First-principles data

We ran r2SCAN+rVV10 on Zr2Si2AsTe (P4/nmm, No. 129) and found that its D_calc is 6.04 g/cm³, its E_hull (compound itself excluded from the hull) is 23 meV atom⁻¹, its crystal binding energy relative to isolated atoms is 5.41 eV/atom and its total density of states (TDOS) at E_F is 0.23 per eV per atom.

When Rb2AgBi (P6_3/mmc, No. 194) is calculated with r2SCAN+rVV10, the ΔH_f is -0.29 eV/atom.

We ran DD-r2SCANH with spin-orbit coupling on tetragonal SrSnO3 (I4/mcm) and found that its E_g^dir − E_g (DD-r2SCANH) is 0.02 eV.

We ran r2SCAN+rVV10 on PdCl3 (Immm, No. 71) and found that its ΔH_f is -0.62 eV/atom.

We ran Boltzmann equation in PET-MAD, on a structure that the potential relaxed and DFT didn't on CsAgHg3O4 (P4bm, No. 100) (temperature: 300) and found that its relative weight of the Wigner coherence term in κ_lat at 300 K (BTE with an ML interatomic potential) is 33 %, its relative weight of the four-phonon channel in the scattering of phonons that carry heat, from MLIP-based Boltzmann transport at 300 K is 22 % and its MLIP-BTE mean free path Λ_50 at 50% thermal conductivity accumulation at 300 K is 3.3 nm.

When Ba2MgUO6 (Fm-3m) is calculated with r2SCAN, the calculated Kane parameter E_p for the transition across the lowest direct bandgap is 0.00 eV.

We ran r2SCAN on Rb2LiYF6 (Fm-3m, No. 225) and found that its average volume per atom is 15.5 Å³/atom.

We ran r2SCAN+rVV10 on KSnVO4 (Cmcm) and found that its net magnetization is 0.00 μ_B/atom.